DFT results

Task: estimate the DD-RSH-CAM result for Tc2CaO8 in P-3m1, No. 164.
Answer: calculated VBM–CBM gap 6.65 eV

Task: estimate the DFT (PBEsol) result for Cu2IrGa in P4/mmm.
Answer: density of states within about 0.2 eV of the Fermi energy 0.296 states/eV per atom, mean Fermi velocity ⟨vF⟩ 6.077 10⁵ m/s, Voigt–Reuss–Hill shear modulus 81.90 GPa, modulus of elasticity (Hill average) 216.9 GPa, single-crystal elastic constant C11 281.9 GPa and single-crystal elastic constant C12 193.2 GPa

Task: estimate the DFT (PBEsol) result for B5N2P2As in Imm2, No. 44.
Answer: lowest optical phonon frequency at Γ (imaginary shown as negative) 157.5 cm^-1

Task: estimate the hybrid DFT (HSE06) result for CuRhTi4 in Cmmm, No. 65.
Answer: compression modulus 159 GPa

Task: estimate the DFT (PBEsol) result for AgCaSbO4 in I-4, No. 82.
Answer: Debye temperature from elastic constants 118.8 K

Q: What does rVV10 give for VNbTa2N4 in Pmm2, No. 25?
A: The formation energy from the elements is -1.16 eV atom⁻¹.

Q: What does HSE03 give for Zr2GaC in C2/m?
A: The volume per atom is 16.8 Å³ per atom.

Q: What does optB86b-vdW give for Sc2AgAsSe2 in I-4m2, No. 119 (+1% [100] uniaxial strain)?
A: The energy relative to the unstrained structure is 0.184 meV/atom and the σ (uniaxial, tension positive) is 0.209 GPa.

Task: estimate the SevenNet-l3i5 (machine-learned potential) result for Ni3La2Ge in P-6m2, No. 187.
Answer: single-crystal elastic constant C44 16.45 GPa, polycrystalline Poisson's ratio ν (Hill average) 0.419, vL (polycrystal) 3.952 km/s, aggregate shear-wave velocity VS 1.477 km/s and Debye temperature from elastic constants 183.6 K

Task: estimate the DFT (PBEsol) result for AlNaCs2F6 in Fm-3m, No. 225.
Answer: orientationally averaged electronic relative permittivity εr,∞ 2.329, long-wavelength refractive index n∞ averaged over polarisation directions 1.526 and birefringence n∥ − n⊥ relative to the optic axis 0.000

Q: What does DFT (r2SCAN) give for CuYS2 in P3m1, No. 156?
A: The mh* (harmonic average over directions) is 0.544 m0.

Task: estimate the DFT (r2SCAN) result for SnGe5S2Te4 in Cm, No. 8.
Answer: formation energy from the elements -0.10 eV atom⁻¹